Computed values

Crystal; Symmetry; System; Method; Remark; Maximum stable charge [e]; Minimum stable defect charge q [e]
Si; -; pair made of a Zn substitutional and an Al substitutional; DFT-HSE06; shallow levels aren't counted; 0; -1
4H-SiC; P63mc; B on C's site next to vanadium (V, which isn't a vacancy) on Si's site; DFT-HSE06; shallow levels aren't counted; 0; -2
ZnSe; -; pair made of a Se vacancy and substitutional In on the Zn site; DFT-HSE06; shallow levels aren't counted; 3; -1
monoclinic Ga2O3; -; pair made of substitutional Zr on the Ga site and substitutional Zn on the Ga site; DFT-HSE06; shallow levels aren't counted; 1; 0